Computed values

With RPBE//rev-vdW-DF2, we obtain for the reaction (CH3)2NNH2* → N(CH3)2* + NH2* on Ru(0001) precovered with 1.3 hfac per nm² (1.59 nm² cell, hfac: hexafluoroacetylacetonate) (remark: the clean surface's cell may differ in width) an energy of the transition state less that on the clean surface, both relative to the gas of -0.26 eV.